## Rh₂GaAl (space group Pmma, No. 51)
r2SCAN results
size of the Al NMR quadrupolar coupling CQ: 0.575 MHz
max. NQR freq. (Al): 0.156 MHz

## MnFePd₃ (space group C2/m, No. 12)
r2SCAN results
magnetic moment: 0.00 μ_B/atom

## CrW₂TeO₁₂ (space group P1, No. 1)
r2SCAN results
B/G: 0.89
speed of sound (longitudinal): 5.06 km s⁻¹
transverse elastic wave velocity vt: 3.39 km s⁻¹
average elastic wave velocity vm: 3.71 km s⁻¹
Debye temperature (ΘD): 481 K
minimum phonon thermal conductivity: 1.2 W/m-K

## Ag₃VS₄ (space group Pmn2₁, No. 31)
r2SCAN results
first-order pressure coefficient of the electronic gap: -31.9 meV/GPa
calculated band-gap deformation potential dE_g/d ln V: 1.77 eV
calculated direct-gap volume deformation potential aV: 1.98 eV
bulk modulus under hydrostatic loading: 55.4 GPa

## Sr₈P₅Br (space group I4̄, No. 82)
HSE06 results
calculated lowest direct bandgap: 2.24 eV
calculated energy gap including spin-orbit interaction: 2.22 eV

## Ba₂Mg₃Si₄ (space group C2/m, No. 12)
r2SCAN results
elastic constant C11: 106 GPa
elastic constant C12: 25.2 GPa
elastic constant C13: 24.8 GPa
elastic constant C22: 107 GPa
elastic constant C23: 23.9 GPa
elastic constant C33: 119 GPa

## Sc₅Tl₆ (space group Immm, No. 71)
r2SCAN results
mean net atomic charge of Sc from Bader analysis: 1.39 e
mean net atomic charge of Tl from Bader analysis: -1.16 e

## LiCdAsS4 (space group I-4)
r²SCAN+rVV10 results
4d-projected electron count per Cd site in the occupied bands: 10
occupied Cd 4d band center relative to the valence band maximum: -7.47 eV
4s-projected electron count per As site in the occupied bands: 1.4
occupied As 4s band center relative to the valence band maximum: -12.87 eV
4p-projected electron count per As site in the occupied bands: 2.7
3p-projected electron count per S site in the occupied bands: 4.8

## Ca2GeSi (space group P21/m)
r2SCAN results
elastic constant C44: 49.6 GPa
elastic constant C55: 35.3 GPa
elastic constant C66: 40.0 GPa
elastic constant C15: -0.5 GPa
elastic constant C25: 0.1 GPa
elastic constant C35: 2.4 GPa

## Ti₂TaPtN (space group P4/mmm, No. 123)
r2SCAN results
total DOS at the Fermi energy calculated with SOC: 0.53 per eV per atom
cohesive energy with SOC: 6.50 eV/atom

## La₁₀Bi₈O₂₇ (space group P1, No. 1)
r²SCAN with spin–orbit coupling results
bandgap (r2SCAN, SOC included): 1.50 eV

## Nb4GeSiC2 (space group P-6m2)
r2SCAN results
shortest Nb–C bond length: 2.21 Å
shortest Nb–Si bond length: 2.65 Å
shortest Nb–Ge bond length: 2.71 Å

## Ta₄Fe₂N (space group Fd3̄m, No. 227)
r2SCAN results
Fermi-level DOS projected onto Ta 5d orbitals (per eV per Ta atom): 0.41
Fermi-level DOS projected onto Fe 3d orbitals (per eV per Fe atom): 0.50
Fermi-level DOS projected onto N 2p orbitals (per eV per N atom): 0.044

## Na₃Pr₂HoSe₆ (space group C2/m, No. 12)
r²SCAN+rVV10 results
formation energy per atom: -1.96 eV/atom

## Pd₃Cd (space group I4/mmm, No. 139)
r2SCAN results
4d-projected electron count per Pd site in the occupied bands: 9.5
mean energy of the filled palladium 4d states measured from the Fermi level: -2.34 eV
4d-projected electron count per Cd site in the occupied bands: 10
mean energy of the filled cadmium 4d states measured from the Fermi level: -8.69 eV

## Sr₂YCo₂GaO₇ (space group Ima2, No. 46)
r²SCAN+U shifted to the HSE06 gap results
direct absorption onset at α = 1 μm⁻¹: 3.45 eV
calculated absorption onset energy minus bandgap: 0.54 eV
direct absorption onset at α = 10 μm⁻¹: 4.67 eV
absorption coefficient at 589 nm from direct transitions: 0.00 per μm
η_max of an ideal 0.5 μm thick solar cell (direct transitions only): 1.2 %